Calculated properties

free-standing ZrO<sub>2</sub> slab (parent phase: cubic Fm-3m, orientation: (111), cation layers: 5), at -3% biaxial strain, bare, held to its symmetry by r2SCAN+rVV10 (remark: not checked against measurements; keeps its phase only while its symmetry is held) -> out-of-plane distance between metal-ion layers 1 and 2, numbered from each free surface and averaged over the two 3.006 Å, out-of-plane distance between metal-ion layers 2 and 3, numbered from each free surface and averaged over the two 3.055 Å
a free-standing (011) film of 5 cation layers cut from polar orthorhombic (Pmn21) HfO2, indexed on a 3.4 × 5.1 × 3.8 Å cell, bare, faces named by its polarization as cut by r2SCAN+rVV10 (remark: not checked against measurements; the film left that phase as it relaxed, and what it became depends on the search) -> vertical distance from cation layer 1 to cation layer 2, counted from the surface with positive bound charge 3.159 Å, vertical distance from cation layer 2 to cation layer 3, counted from the surface with positive bound charge 3.146 Å, vertical distance from cation layer 3 to cation layer 4, counted from the surface with positive bound charge 3.146 Å, vertical distance from cation layer 4 to cation layer 5, counted from the surface with positive bound charge 3.159 Å
4-cation-layer free-standing (100) slab of NaCl-type MgO (Fm-3m), pristine surface by r2SCAN+rVV10 (remark: not checked against measurements) -> out-of-plane distance between metal-ion layers 1 and 2, numbered from each free surface and averaged over the two 2.070 Å, out-of-plane distance between metal-ion layers 2 and 3, numbered from each free surface and averaged over the two 2.103 Å
substrate-free film of 10 cation layers cut parallel to (0001) from a wurtzite-type AlN crystal (P63mc), (2×2) cell, OH⁻(ads) on the (+) face, H⁺(ads) on the (−) face, 3 of each per 33 Å² by r2SCAN+rVV10 (remark: not checked against measurements) -> vertical distance from cation layer 1 to cation layer 2, counted from the surface with positive bound charge 2.698 Å, vertical distance from cation layer 2 to cation layer 3, counted from the surface with positive bound charge 2.490 Å, vertical distance from cation layer 3 to cation layer 4, counted from the surface with positive bound charge 2.495 Å, vertical distance from cation layer 4 to cation layer 5, counted from the surface with positive bound charge 2.495 Å, vertical distance from cation layer 5 to cation layer 6, counted from the surface with positive bound charge 2.494 Å, vertical distance from cation layer 6 to cation layer 7, counted from the surface with positive bound charge 2.495 Å
free-standing Hf<sub>0.5</sub>Zr<sub>0.5</sub>O<sub>2</sub> slab (parent phase: polar orthorhombic Pca21, orientation: (101), cation layers: 4), polar direction c, Hf/Zr/Hf/Zr plane sequence, 1×2 slab cell, O²⁻ addition (positive face) and removal (negative face), 1 of each per 74 Å² cell by r2SCAN+rVV10 (remark: not checked against measurements; it may have no barrier to the lower form; only metastable) -> vertical distance from cation layer 1 to cation layer 2, counted from the surface with positive bound charge 1.513 Å, vertical distance from cation layer 2 to cation layer 3, counted from the surface with positive bound charge 1.962 Å, vertical distance from cation layer 3 to cation layer 4, counted from the surface with positive bound charge 1.644 Å
7-cation-layer α-Ga<sub>2</sub>O<sub>3</sub>(01-12) slab (corundum, R-3c) in vacuum, bare slab, Miller indices for a 5.0 × 5.0 × 13.4 Å cell by r2SCAN+rVV10 (remark: not checked against measurements) -> vertical distance from cation layer 1 to cation layer 2, counted from the face where the vacuum level is higher 1.944 Å, vertical distance from cation layer 2 to cation layer 3, counted from the face where the vacuum level is higher 1.555 Å, vertical distance from cation layer 3 to cation layer 4, counted from the face where the vacuum level is higher 2.094 Å, vertical distance from cation layer 4 to cation layer 5, counted from the face where the vacuum level is higher 1.514 Å, vertical distance from cation layer 5 to cation layer 6, counted from the face where the vacuum level is higher 2.168 Å, vertical distance from cation layer 6 to cation layer 7, counted from the face where the vacuum level is higher 1.376 Å
theta-Al<sub>2</sub>O<sub>3</sub> (100) slab model (space group C2/m, 6 cation layers, no substrate), indexed using lattice parameters 11.8, 2.9 and 5.6 Å, 2×1 simulation cell, 2 HF per 33 Å² added to each of the two surfaces by r2SCAN+rVV10 (remark: not checked against measurements) -> out-of-plane distance between metal-ion layers 1 and 2, numbered from each free surface and averaged over the two 2.848 Å, out-of-plane distance between metal-ion layers 2 and 3, numbered from each free surface and averaged over the two 2.880 Å, out-of-plane distance between metal-ion layers 3 and 4, numbered from each free surface and averaged over the two 2.844 Å
free-standing TiO<sub>2</sub>(100) thin film (rutile, P42/mnm, 8 cation layers), pristine surface by r2SCAN+rVV10 (remark: not checked against measurements) -> out-of-plane distance between metal-ion layers 1 and 2, numbered from each free surface and averaged over the two 2.239 Å, out-of-plane distance between metal-ion layers 2 and 3, numbered from each free surface and averaged over the two 2.335 Å, out-of-plane distance between metal-ion layers 3 and 4, numbered from each free surface and averaged over the two 2.273 Å, out-of-plane distance between metal-ion layers 4 and 5, numbered from each free surface and averaged over the two 2.315 Å